non-crystalline InGaZnO4 formed by cooling at 270 kelvin per picosecond, O atom (bonded to 2 Ga and 1 Zn at 1.88 to 2.09 Å), defect-free, quenched sample 4 / r2SCAN meta-GGA (remark: such values missed their lab check; a learned potential made the glass) / ¹⁷O NMR quadrupolar coupling parameter C_Q -3.85 MHz / electric field gradient asymmetry parameter 0.66